According to HSE06, a neutral Au antisite on the Sc site (Au_Sc) (14-fold site) in MgSc3Au2 [P4/mmm] (periodic cell with 54 atoms) has a DOS within ~0.4 eV of E_F of 0.538 states/eV per atom.
According to WC, WMoSn [I4/mmm] has a DOS within ~0.4 eV of E_F of 0.410 states/eV per atom.
According to OFR2, a neutral Zr antisite on the Mg site (Zr_Mg) in MgZrPdZn [F-43m] (periodic cell with 32 atoms) (remark: doubtful: the average over energy may be far from the value at the Fermi level itself, and can even change the other way) has a DOS within ~0.4 eV of E_F of 0.493 states/eV per atom.
According to GAM, a neutral Hf antisite on the Nb site (Hf_Nb) in Hf2Nb2CN3 [P4/mmm] (periodic cell with 32 atoms) has a DOS within ~0.4 eV of E_F of 0.397 states/eV per atom.
At the HSE06 level, Pb substituting for Mg in Mg4IrCu [I422] (1 in 32) shows a DOS within ~0.4 eV of E_F of 0.234 states/eV per atom.
At the GFN1-xTB (tight binding) level, a N atom occupying an O lattice site (N_O) (site 3 of 4) in Ti6O7 [C2/m] (substitution level 1/14) shows a DOS within ~0.4 eV of E_F of 1.243 states/eV per atom.
At the PBEsol level, a F atom occupying an O lattice site (F_O) (next to 1 Co and 1 Mn) in Sr2LaCoMnO7 [I4mm] (substitution level 1/28) shows a DOS within ~0.4 eV of E_F of 0.312 states/eV per atom, a spin polarisation near the Fermi level of -34.55 % and a maximum local spin moment of 2.669 μ_B.
At the HSE06 level, a neutral Sc antisite on the Zn site (Sc_Zn) in ScRhNiZn [F-43m] (periodic cell with 32 atoms) shows a DOS within ~0.4 eV of E_F of 0.401 states/eV per atom.
According to r2SCAN+rVV10, Nb2Pd9Bi [P4/mmm] has a DOS within ~0.4 eV of E_F of 0.659 states/eV per atom.
At the N12 level, a neutral Pd-site vacancy (V_Pd) in Ba2PdCuP2 [P-6m2] (periodic cell with 24 atoms) (remark: doubtful) shows a DOS within ~0.4 eV of E_F of 0.338 states/eV per atom.
According to r2SCAN+D3(BJ), a neutral Mo-site vacancy (v_Mo) (next to 6 S) in MoVS3Se [P3m1] (periodic cell with 36 atoms) has a DOS within ~0.4 eV of E_F of 0.217 states/eV per atom, a spin polarisation near the Fermi level of -33.72 %, a total spin moment m_s of the cell of 5.729 μ_B and a maximum local spin moment of 0.962 μ_B.
According to HSE06, a Se atom occupying a N lattice site (Se_N) (site 1 of 2) in γ-Nb4N3 [I4/mmm] (substitution level 1/15) has a DOS within ~0.4 eV of E_F of 0.312 states/eV per atom.
According to BLYP, Ba3Mg4La [P4/mmm] has a DOS within ~0.4 eV of E_F of 0.945 states/eV per atom.
At the HSE06 level, a W atom occupying a Mo lattice site (W_Mo) in V3Mo [Fm-3m] (substitution level 1/8) shows a DOS within ~0.4 eV of E_F of 1.104 states/eV per atom.
According to rMS-RPBEl, a neutral N self-interstitial (N_i) in V2AlN [R-3m] (periodic cell with 28 atoms) has a DOS within ~0.4 eV of E_F of 0.769 states/eV per atom.
At the PBEsol level, Mg3Al13 [Amm2] (remark: doubtful: the k-mesh, or the interpolation on it, may be too coarse) shows a DOS within ~0.4 eV of E_F of 0.339 states/eV per atom.
According to HSEsol, a neutral Li interstitial in Sc2IrInO8 [Cmmm] (24-atom cell) has a DOS within ~0.4 eV of E_F of 0.187 states/eV per atom.
At the HSE06 level, neutral H in an interstitial position (H_i) in Sr8ZnBi5 [I-4] (periodic cell with 28 atoms) shows a DOS within ~0.4 eV of E_F of 0.275 states/eV per atom.
At the BEEF-vdW level, ordered Mg1.5Zn0.5Au [P4/mmm] (remark: doubtful) shows a DOS within ~0.4 eV of E_F of 0.284 states/eV per atom.
At the HSE06 level, a neutral F self-interstitial (F_i) in Rb2TcF6 [P-3m1] (periodic cell with 27 atoms) (remark: doubtful: the average over energy may be far from the value at the Fermi level itself, and can even change the other way) shows a DOS within ~0.4 eV of E_F of 0.294 states/eV per atom.
According to rev-vdW-DF2, a Bi atom occupying a Sb lattice site (Bi_Sb) in HgSb2 [P-3m1] (Bi doping level: 8.33%) has a DOS within ~0.4 eV of E_F of 0.344 states/eV per atom.
According to r2SCAN+SOC, a Ga atom occupying an In lattice site (Ga_In) (site 2 of 3) in La3In5 [Cmcm] (Ga doping level: 5%) has a DOS within ~0.4 eV of E_F of 0.682 states/eV per atom.
According to r2SCAN+rVV10, Mn2Fe5Co [R3m] has a DOS within ~0.4 eV of E_F of 1.507 states/eV per atom.
At the HSE06 level, a neutral Pd-site vacancy (V_Pd) in IrPdSi [F-43m] (periodic cell with 48 atoms) shows a DOS within ~0.4 eV of E_F of 0.317 states/eV per atom.